Q: What does r2SCAN give for YAlO3 (R-3c)?
A: The mean vibrational wavenumber of the Y sublattice is 169 1/cm, the mean vibrational wavenumber of the Al sublattice is 447 1/cm and the mean vibrational wavenumber of the O sublattice is 463 1/cm.

Q: What does r²SCAN+rVV10 give for cubic ordered ZnTe0.25Se0.75 (P-43m, #215)?
A: The mean vibrational wavenumber of the Zn sublattice is 146 1/cm, the mean vibrational wavenumber of the Te sublattice is 126 1/cm and the mean vibrational wavenumber of the Se sublattice is 158 1/cm.

Q: What does r²SCAN+rVV10 give for tetragonal Ba2ZrTe2S2 (I4/mmm, #139)?
A: The mean vibrational wavenumber of the Ba sublattice is 76 1/cm, the mean vibrational wavenumber of the Zr sublattice is 154 1/cm, the mean vibrational wavenumber of the Te sublattice is 87 1/cm and the mean vibrational wavenumber of the S sublattice is 214 1/cm.

Task: estimate the r2SCAN result for monoclinic Na3LiPb2O6 (sodium lithium lead oxide) (C2/m, #12).
Answer: mean vibrational wavenumber of the Na sublattice 203 1/cm, mean vibrational wavenumber of the Li sublattice 258 1/cm, mean vibrational wavenumber of the Pb sublattice 137 1/cm and mean vibrational wavenumber of the O sublattice 367 1/cm